Computed values

1. Cu2HfI6 in P2_1/c, (100) surface plane: r²SCAN+rVV10 surface energy 0.12 J m⁻²